Simulation summary

When sodium fluoride (NaF) in F-43m is calculated with TDDFT on the F centre (PBE0, in an embedded cluster), the TDDFT ⟨E_abs⟩ of the F center is 3.38 eV, the TD-DFT energy of the lowest component of the F-centre absorption band is 3.38 eV and the TD-DFT splitting of the F-centre absorption band is 0.00 eV.

We ran a search for surface states (r²SCAN) on Ho3ScO6 in Ia-3 (remark: 4f levels left out) and found that its surface band gap (semilocal DFT) is 3.67 eV.

We ran r²SCAN+rVV10 on calcium yttrium telluride (Ca3YTe4) in Cmmm and found that its V/N is 31 Å^3/atom.

When La2C2S in C2/c is calculated with r2SCAN, the ρ is 5.33 g/cc, the decomposition energy (negative if stable) is 35 meV atom⁻¹, the cohesive energy per atom is 6.41 eV atom⁻¹ and the electronic DOS g(EF) is 0.30 per eV per atom.

When KCd(CO3)F in P-6c2 is calculated with derived from HSE06, and from the study of self-trapping (r²SCAN+rVV10, with the carrier's self-interaction removed), with any spin-orbit correction, the calculated conduction band minimum relative to the small hole polaron level, with any spin-orbit correction to Eg is 2.73 eV.

We ran r2SCAN on hexagonal BaAl2O4 in P6_3 and found that its hole polaron level above the VBM is 2.19 eV and its EST(h⁺) is 0.841 eV.

We ran r2SCAN on magnesium gallium sulfide (Mg3Ga2S6) in R3 and found that its V/N is 23 Å^3/atom.

We ran r²SCAN+rVV10 on magnesium titanium nitride (MgTi3N4) in Pm-3m and found that its shear modulus is 211 GPa and its Young modulus is 504 GPa.

We ran r2SCAN on CaCu4Sn2 intermetallic in I4/mcm and found that its enthalpy of formation is -0.2 eV atom⁻¹.

When neodymium manganese oxide (NdMnO4) in I4_1/amd is calculated with r2SCAN, the V/N is 14 Å^3/atom.

When wolframite-type ScTaO4 in P2/c (element: O) is calculated with r2SCAN, the mean screening shift of the O 1s core level is 1.54 eV.

We ran r2SCAN on Tb3Ni6Al2 in Im-3m (remark: 4f moments left out) and found that its magnetization M is 0.0 μ_B/atom.

When tetragonal LaVO4 in I4_1/amd is calculated with TASK, the calculated difference between the minimum direct gap and the fundamental gap with the TASK functional is 0.06 eV.

When LiInTeSe in I2_12_12_1 is calculated with r²SCAN+rVV10, the V/N is 29 Å^3/atom.

We ran HSE06 on lithium niobium oxide (Li8NbO6) in P-1 and found that its calculated bandgap is 1.9 eV.

When the (0001) surface plane of LaMgAl4 intermetallic in P6/mmm is calculated with r2SCAN, the E_surf is 1.0 J/m2.

We ran r2SCAN on Sc2TiN3 in Immm and found that its ρ is 4.68 g/cc, its decomposition energy (negative if stable) is 12 meV atom⁻¹, its cohesive energy per atom is 6.61 eV atom⁻¹ and its electronic DOS g(EF) is 0.24 per eV per atom.

When the (331) surface plane of scandium magnesium carbide (Sc6Mg2C) in Fm-3m is calculated with r²SCAN+rVV10, the E_surf is 1.5 J/m2.

We ran r2SCAN on Mg3Ta2Al18 intermetallic in Fd-3m and found that its incompressibility is 94 GPa.

When the (10-11) surface plane of HfBe2 intermetallic in P6/mmm is calculated with r²SCAN+rVV10, the WF is 4.0 eV.

We ran r²SCAN+rVV10 on GdSeI in Pmmn and found that its enthalpy of formation is -1.9 eV atom⁻¹.

We ran r2SCAN on lutetium zirconium oxide (Lu2Zr2O7) in C2/m and found that its self-trapped electron level depth is 1.33 eV, its EST (electron) is 0.16 eV and its Zr-centered electron polaron level depth is 1.33 eV.

When Li3Pd3Be2 intermetallic in P4mm is calculated with r2SCAN, the incompressibility is 49 GPa.

We ran r2SCAN on rubidium zinc phosphide (RbZn4P3) in P4/mmm and found that its ρ is 4.43 g/cc, its decomposition energy (negative if stable) is -19 meV atom⁻¹ and its cohesive energy per atom is 2.50 eV atom⁻¹.

When Nb48Si16C in P2 (nonmagnetic calculation) is calculated with r2SCAN, the V/N is 17 Å^3/atom.

When the (310) surface of Ba3SrTi4O12 in I4mm is calculated with r²SCAN+rVV10, the E_surf is 1.4 J/m2.

When the (221) surface of MgRh3 in Pm-3m is calculated with r2SCAN, the E_surf is 1.9 J/m2.

When the neutral point defect V_{Ni} in Ni12Pt3Al intermetallic in P4/mmm (μ_Ni at the Ni-rich limit) is calculated with r2SCAN, the formation enthalpy is 1.3 eV.

We ran r2SCAN on Sm3Ru2Ga3 intermetallic in Cmcm and found that its V/N is 21 Å^3/atom.

We ran r2SCAN on Sc2W3Ge4 in Pnma and found that its magnetization M is 0.0 μ_B/atom.

We ran r²SCANh on Ga26AlN27 in Fm-3m and found that its calculated bandgap is 2.0 eV.

When BiIn3Te2 in I4/mmm (pair: Bi Te) is calculated with PET-MAD, in a cluster expansion on structures that the potential relaxed and DFT didn't, the cluster-expansion antisite content at 1000 K based on a machine-learning force field is 66.7 % and the ordering energy from an MLIP-based cluster expansion is 12 meV atom⁻¹.